Computed values

| Crystal | Space group | System | Functional | Remark | Result |
|---|---|---|---|---|---|
| zinc-blende gallium(III) arsenide | - | Au substituting for Ga (Au_Ga), with the pure elements as reservoirs | rev-vdW-DF2 with HSE06 band edges | not checked against measurements | formation energy for EF in the middle of the band gap 1.94 eV; equilibrium charge state for a mid-gap Fermi level -1 e |
| rhombohedral BaTiO3 | R3m | B on O's site, with the pure elements as reservoirs | r2SCAN with HSE06 band edges | an unsure finite-size correction; not checked against measurements | formation energy for EF in the middle of the band gap 0.71 eV; equilibrium charge state for a mid-gap Fermi level 5 e |
| cubic aluminium phosphide | - | Sb substituting for P (Sb_P), with the pure elements as reservoirs | rev-vdW-DF2 with HSE06 band edges | not checked against measurements | formation energy for EF in the middle of the band gap 1.64 eV; equilibrium charge state for a mid-gap Fermi level 0.00 e |
| wurtzite CdSe | P63mc | Co on Cd's site, with the pure elements as reservoirs | rev-vdW-DF2 with HSE06 band edges | not checked against measurements | formation energy for EF in the middle of the band gap 1.44 eV; equilibrium charge state for a mid-gap Fermi level 0.00 e |
| CuAu-ordered GaAlAs2 | P-4m2 | interstitial Na, an ordered alloy, with the pure elements as reservoirs | rev-vdW-DF2 with HSE06 band edges | a lower state may be missing; not checked against measurements | formation energy for EF in the middle of the band gap 0.87 eV; equilibrium charge state for a mid-gap Fermi level 1 e |
| tetragonal germania | - | interstitial Si (Si_i), with the pure elements as reservoirs | rev-vdW-DF2 with HSE06 band edges | a lower state may be missing; an unsure finite-size correction; not checked against measurements | formation energy for EF in the middle of the band gap -1.08 eV; equilibrium charge state for a mid-gap Fermi level 4 e |
| 2H-molybdenum disulphide | - | Cr substituting for Mo (Cr_Mo), with the pure elements as reservoirs | HSE06 | a hybrid suits this metal reservoir poorly; not checked against measurements | formation energy for EF in the middle of the band gap 1.73 eV; equilibrium charge state for a mid-gap Fermi level 0.00 e; ΔEf(q = 0) with the Fermi energy at the VBM 1.73 eV; ΔEf(q = -1) with the Fermi energy at the VBM 2.58 eV |
| ferroelectric orthorhombic zirconium dioxide | - | Rh substituting for Zr (Rh_Zr), with the pure elements as reservoirs | HSE06 | a hybrid suits this metal reservoir poorly; not checked against measurements | formation energy for EF in the middle of the band gap 8.90 eV; equilibrium charge state for a mid-gap Fermi level -1 e; ΔEf(q = +2) with the Fermi energy at the VBM 8.12 eV; ΔEf(q = +1) with the Fermi energy at the VBM 8.57 eV; ΔEf(q = 0) with the Fermi energy at the VBM 9.76 eV; ΔEf(q = -1) with the Fermi energy at the VBM 11.67 eV |
| 2H-tungsten diselenide | - | interstitial H (H_i), with the pure elements as reservoirs | rev-vdW-DF2 with HSE06 band edges | not checked against measurements | formation energy for EF in the middle of the band gap 0.86 eV; equilibrium charge state for a mid-gap Fermi level 1 e |
| gallium antimonide-I | - | Na substituting for Ga (Na_Ga), with the pure elements as reservoirs | r2SCAN+rVV10 with HSE06 band edges | an unsure finite-size correction; not checked against measurements | formation energy for EF in the middle of the band gap 1.35 eV; equilibrium charge state for a mid-gap Fermi level -2 e |
| normal spinel magnesium aluminum oxide | - | Mo substituting for Al (Mo_Al), with the pure elements as reservoirs | rev-vdW-DF2 with HSE06 band edges | not checked against measurements | formation energy for EF in the middle of the band gap 5.29 eV; equilibrium charge state for a mid-gap Fermi level 1 e |
| trigonal yttrium oxyfluoride | - | Sn substituting for Y (Sn_Y), with the pure elements as reservoirs | r2SCAN with HSE06 band edges | not checked against measurements | formation energy for EF in the middle of the band gap 6.91 eV; equilibrium charge state for a mid-gap Fermi level 1 e |
| tungstenite (tungsten disulphide) | #194 | interstitial Co (Co_i), with the pure elements as reservoirs | HSE06 | a lower state may be missing; a hybrid suits this metal reservoir poorly; not checked against measurements | formation energy for EF in the middle of the band gap 1.28 eV; equilibrium charge state for a mid-gap Fermi level 1 e; ΔEf(q = +1) with the Fermi energy at the VBM 0.48 eV; ΔEf(q = 0) with the Fermi energy at the VBM 1.56 eV; ΔEf(q = -1) with the Fermi energy at the VBM 2.97 eV |
| monoclinic InAl7N8 | #8 | Fe substituting for Al (Fe_Al), an ordered alloy, on the 2a site with 4 N neighbours at a mean 1.91 Å, with the pure elements as reservoirs | r2SCAN with HSE06 band edges | not checked against measurements | formation energy for EF in the middle of the band gap 3.43 eV; equilibrium charge state for a mid-gap Fermi level 0.00 e |
| YAG (yttrium aluminum garnet) | - | interstitial Ti (Ti_i), with the pure elements as reservoirs | r2SCAN with HSE06 band edges | a lower state may be missing; an unsure finite-size correction; not checked against measurements | formation energy for EF in the middle of the band gap 1.14 eV; equilibrium charge state for a mid-gap Fermi level 3 e |
| orthorhombic HZO | #65 | Pb substituting for Hf (Pb_Hf), with the pure elements as reservoirs | rev-vdW-DF2 with HSE06 band edges | not checked against measurements | formation energy for EF in the middle of the band gap 8.36 eV; equilibrium charge state for a mid-gap Fermi level 0.00 e |
| cubic boron arsenide | - | O substituting for As (O_As), with the pure elements as reservoirs | HSE06 | not checked against measurements | formation energy for EF in the middle of the band gap 1.32 eV; equilibrium charge state for a mid-gap Fermi level 0.00 e; ΔEf(q = +1) with the Fermi energy at the VBM 0.88 eV; ΔEf(q = 0) with the Fermi energy at the VBM 1.32 eV; ΔEf(q = -1) with the Fermi energy at the VBM 2.46 eV |
| α-Si3N4 | P31c | Fe on Si's site, on the 6c site with 4 N neighbours at a mean 1.74 Å, with the pure elements as reservoirs | rev-vdW-DF2 with HSE06 band edges | not checked against measurements | formation energy for EF in the middle of the band gap 3.85 eV; equilibrium charge state for a mid-gap Fermi level -1 e |
| bixbyite indium(III) oxide | - | interstitial Mg (Mg_i), with the pure elements as reservoirs | rev-vdW-DF2 with HSE06 band edges | a lower state may be missing; not checked against measurements | formation energy for EF in the middle of the band gap -3.18 eV; equilibrium charge state for a mid-gap Fermi level 2 e |
| diamond-cubic germanium | - | substitutional Hf impurity (Hf_Ge), with the pure elements as reservoirs | HSE06 | an unsure finite-size correction; a hybrid suits this metal reservoir poorly; not checked against measurements | formation energy for EF in the middle of the band gap 2.13 eV; equilibrium charge state for a mid-gap Fermi level 0.00 e; ΔEf(q = 0) with the Fermi energy at the VBM 2.13 eV |
| monoclinic arsenic selenide | #12 | Na substituting for As (Na_As), on the 4i site with 3 Se neighbours at a mean 2.47 Å, with the pure elements as reservoirs | HSE06 | not checked against measurements | formation energy for EF in the middle of the band gap -1.53 eV; equilibrium charge state for a mid-gap Fermi level -2 e; ΔEf(q = 0) with the Fermi energy at the VBM -1.27 eV; ΔEf(q = -2) with the Fermi energy at the VBM -0.51 eV |
| wurtzite gallium(III) nitride | - | interstitial Co (Co_i), with the pure elements as reservoirs | rev-vdW-DF2 with HSE06 band edges | a lower state may be missing; not checked against measurements | formation energy for EF in the middle of the band gap 4.66 eV; equilibrium charge state for a mid-gap Fermi level 1 e |
| indium(III) antimonide-I | - | B substituting for In (B_In), with the pure elements as reservoirs | HSE06 | an unsure finite-size correction; not checked against measurements | formation energy for EF in the middle of the band gap 2.33 eV; equilibrium charge state for a mid-gap Fermi level 0.00 e; ΔEf(q = 0) with the Fermi energy at the VBM 2.33 eV |
| cubic Zn4SeS3 | #215 | Sb substituting for Se (Sb_Se), an ordered alloy, with the pure elements as reservoirs | HSE06 | not checked against measurements | formation energy for EF in the middle of the band gap 3.17 eV; equilibrium charge state for a mid-gap Fermi level -1 e; ΔEf(q = +1) with the Fermi energy at the VBM 2.68 eV; ΔEf(q = 0) with the Fermi energy at the VBM 3.35 eV; ΔEf(q = -1) with the Fermi energy at the VBM 4.68 eV |
| diamond cubic Si | Fd-3m | interstitial Na, with the pure elements as reservoirs | HSE06 | a lower state may be missing; not checked against measurements | formation energy for EF in the middle of the band gap 1.67 eV; equilibrium charge state for a mid-gap Fermi level 1 e; ΔEf(q = +1) with the Fermi energy at the VBM 1.09 eV |
| wurtzite AlN | P63mc | Sn on Al's site, with the pure elements as reservoirs | r2SCAN with HSE06 band edges | not checked against measurements | formation energy for EF in the middle of the band gap 4.30 eV; equilibrium charge state for a mid-gap Fermi level 1 e |
| triclinic Ge4Se3S | #2 | Al substituting for Ge (Al_Ge), an ordered alloy, on the 2i site with 1 S + 2 Se neighbours at a mean 2.53 Å, with the pure elements as reservoirs | HSE06 | not checked against measurements | formation energy for EF in the middle of the band gap -0.38 eV; equilibrium charge state for a mid-gap Fermi level -1 e; ΔEf(q = +1) with the Fermi energy at the VBM -1.04 eV; ΔEf(q = 0) with the Fermi energy at the VBM -0.36 eV; ΔEf(q = -1) with the Fermi energy at the VBM 0.35 eV |
| trigonal tellurium | #152 | substitutional Sn impurity (Sn_Te), with the pure elements as reservoirs | r2SCAN+rVV10 with HSE06 band edges | an unsure finite-size correction; not checked against measurements | formation energy for EF in the middle of the band gap 0.26 eV; equilibrium charge state for a mid-gap Fermi level -2 e |
| α-germanium monoselenide | - | Br substituting for Se (Br_Se), with the pure elements as reservoirs | HSE06 | not checked against measurements | formation energy for EF in the middle of the band gap 0.36 eV; equilibrium charge state for a mid-gap Fermi level 1 e; ΔEf(q = +1) with the Fermi energy at the VBM -0.33 eV; ΔEf(q = -1) with the Fermi energy at the VBM 2.21 eV |
| α-Al2O3 | R-3c | interstitial Ar, with the pure elements as reservoirs | rev-vdW-DF2 with HSE06 band edges | a lower state may be missing; not checked against measurements | formation energy for EF in the middle of the band gap 12.19 eV; equilibrium charge state for a mid-gap Fermi level 0.00 e |
| wurtzite CdS | P63mc | interstitial Mg, with the pure elements as reservoirs | rev-vdW-DF2 with HSE06 band edges | a lower state may be missing; not checked against measurements | formation energy for EF in the middle of the band gap -0.95 eV; equilibrium charge state for a mid-gap Fermi level 2 e |
| α-germanium monotelluride | #160 | B substituting for Te (B_Te), with the pure elements as reservoirs | HSE06 | not checked against measurements | formation energy for EF in the middle of the band gap 2.33 eV; equilibrium charge state for a mid-gap Fermi level -3 e; ΔEf(q = -3) with the Fermi energy at the VBM 3.41 eV |